crystal & space group & case & functional & remark & result \\
\hline
m-hafnium oxide & - & O–O defect pair (O$_\text{i}$–O$_\text{i}$), charge -1, spin 1/2, about C1 symmetry, nucleus: O with 1 O at 2.01 Å and 3 Hf at 2.08 to 2.25 Å, 2.01 Å from the atom with the most spin & PBEsol on HSE06 geometries & this charge is never the stable one & isotropic ¹⁷O hyperfine coupling a -34.4 MHz; axial ¹⁷O hyperfine coupling b (A∥ = a + 2b) -63.8 MHz; quadrupole coupling eQVzz/h of ¹⁷O -3.96 MHz; net spin on the atom (in its Voronoi cell) 0.395 electrons \\
α-quartz SiO2 & P3221 & C on O's site next to interstitial Cu, charge +1, spin 1, about C1 symmetry, nucleus: O with 2 Si at 1.60 to 1.62 Å, 2.84 Å from the atom with the most spin & HSE & the ground state is unsure & isotropic ¹⁷O hyperfine coupling a -3.21 MHz; axial ¹⁷O hyperfine coupling b (A∥ = a + 2b) -2.22 MHz; quadrupole coupling eQVzz/h of ¹⁷O -5.25 MHz; field-gradient asymmetry η 0.21; net spin on the atom (in its Voronoi cell) 0.028 electrons; net s spin on the atom (in its PAW sphere) 0.001 electrons \\